Computed values

silanol-terminated SiO2 (α-cristobalite, (101) face) with 4.9 single ≡Si–OH sites per nm², O atom (in C6H18N3O3Sn; bonded to H and O; donating an H bond to O) of the adsorbed product of the step O-Sn(NMe2)3* + O3 → O-Sn(NMe2)2(NMeCH2-OOOH)* (earlier: Sn(NMe2)4 binds at O-H and loses NMe2 as HNMe2), adsorption density 0.61 nm⁻²
functional: HSE06 ΔSCF on r2SCAN+rVV10 geometries
remark: its lab check passed, but had no case like this; the product may have lower forms; less sure, as electrons probably drifted into a level that the hole pulls down
O 1s core-electron binding energy (CEBE) from the adsorbate-free substrate's vacuum level on a scale anchored to one measured line: 539.50 eV
binding energy offset of the oxygen 1s photoemission peak from the substrate's own peak: 1.55 eV